DFT results

| compound | symmetry | method | mean energy of the F centre's absorption band by TDDFT [eV] | photon energy of the lowest part of the F centre's band by TDDFT [eV] | splitting of the F centre's band by TDDFT [eV] |
|---|---|---|---|---|---|
| CsRbS | P4/nmm | TDDFT on the F centre (PBE0, in an embedded cluster) | 2.15 | 2.024 | 0.19 |
| BaMg3O4 | Pm-3m | TDDFT on the F centre (PBE0, in an embedded cluster) | 2.37 | 2.37 | 0.00 |
| Rb₆OBr₄ | R3̄c | TDDFT on the F centre (PBE0, in an embedded cluster) | 2.01 | 1.81 | 0.45 |
| CsNaSe | P4/nmm | TDDFT on the F centre (PBE0, in an embedded cluster) | 2.25 | 2.15 | 0.14 |
| zinc-blende BeS | F-43m | TDDFT on the F centre (PBE0, in an embedded cluster) | 3.05 | 3.047 | 0.00 |
| NaF | F4̄3m | TDDFT on the F centre (PBE0, in an embedded cluster) | 3.38 | 3.38 | 0.00 |
| Rb₂MgBr₄ | I4/mmm | TDDFT on the F centre (PBE0, in an embedded cluster) | 2.42 | 2.062 | 0.53 |
| ordered NaBr₀.₅Cl₀.₅ | R3̄m | TDDFT on the F centre (PBE0, in an embedded cluster) | 2.90 | 2.686 | 0.33 |
| zinc-blende MgTe | - | TDDFT on the F centre (PBE0, in an embedded cluster) | 2.12 | 2.12 | 0.00 |
| sodalite-type Ca₄Al₆O₁₃ | - | TDDFT on the F centre (PBE0, in an embedded cluster) | 3.18 | 3.178 | 0.00 |
| Na₄MgF₆ | R3̄c | TDDFT on the F centre (PBE0, in an embedded cluster) | 4.19 | 3.94 | 0.64 |
| KLiTe | P4/nmm | TDDFT on the F centre (PBE0, in an embedded cluster) | 2.13 | 1.99 | 0.21 |